LaAuAs2 (P21/m) by r2SCAN meta-GGA -> magnetic moment 0.0 μB per atom
rhombohedral BiAlO3 (R3c) by r²SCANh -> magnetic moment 0.0 μB per atom
Rb2LiScF6 (Fm-3m) by r²SCAN+rVV10 -> magnetic moment 0.0 μB per atom
LiLaN2 (Amm2) by r2SCAN meta-GGA -> magnetic moment 0.0 μB per atom
Ta5W2Os2 (C2/m) by DFT (PBE) -> magnetic moment 0.0 μB per atom
TaW2N2 (P63/mmc) by r2SCAN meta-GGA -> magnetic moment 0.0 μB per atom
Cs2ZrF6 (P-3m1) by r²SCAN0 -> magnetic moment 0.0 μB per atom
BaPd4CuPb3 (Cmcm) by r2SCAN meta-GGA -> magnetic moment 0.0 μB per atom
CsAg2Sb2 (I4/mmm) by r²SCAN+rVV10 -> magnetic moment 0.0 μB per atom
CaB2O4 (P21) by r2SCAN meta-GGA -> magnetic moment 0.0 μB per atom
Er2NiBi2 (R3m) by r2SCAN meta-GGA (remark: 4f moments left out) -> magnetic moment 0.0 μB per atom
Y3Bi4O8Cl5 (P4mm) by r²SCAN+rVV10 -> magnetic moment 0.0 μB per atom
VCo2Pt2 (P4/m) by r2SCAN meta-GGA -> magnetic moment 0.6 μB per atom
CsScTi2O6 (C2/m) by r²SCAN+rVV10 -> magnetic moment 0.0 μB per atom
V2OF5 (P4cc) by r²SCAN+rVV10 -> magnetic moment 0.1 μB per atom
Tl4SnTe3 (R-3m) by r²SCAN+rVV10 -> magnetic moment 0.0 μB per atom